Computed values

OFR2 run on Sc2Cu3AgAl6 (P-6m2) finished: calculated band gap = 0.0 eV
r2SCAN+SOC run on Y3GeC (Cmcm), (100) surface plane, 7.4 Å thick film finished: calculated band gap = 0.0 eV
HSEsol run on Sc2As (P-62m), (10-10) surface plane, 6.3 Å thick film finished: calculated band gap = 0.0 eV
HISS run on SrZnSb2 (I4/mmm), (100) surface plane, 8.7 Å thick film finished: calculated band gap = 0.3 eV
DFT-r2SCAN run on ZnSb2 (P21/c), (100) surface, 9.8 Å film finished: calculated band gap = 0.9 eV
HISS run on SrMgGa4 (P-6m2), (11-20) surface plane, 11.0 Å thick film finished: calculated band gap = 0.0 eV
DFT-HSE06 run on NiAgCu2Al6 (P3m1) finished: calculated band gap = 0.0 eV
HSE12s run on MoRuAl (I4mm) finished: calculated band gap = 0.0 eV